AlN (aluminium nitride), oxygen-magnesium pair (ON–MgAl), charge +1, spin 1/2, about Cs symmetry, nucleus: N with 4 Al at 1.89 to 1.90 Å, 2.92 Å from the atom with the most spin, mean of 2 alike by DD-PBE0 on HSE06 geometries => isotropic hyperfine parameter A_iso of ¹⁴N 2.18 MHz, ¹⁴N anisotropic hyperfine constant b (A∥ = a + 2b) 3.32 MHz, C_Q(¹⁴N) 0.44 MHz, N↑ − N↓ in the atom's Voronoi cell 0.059 electrons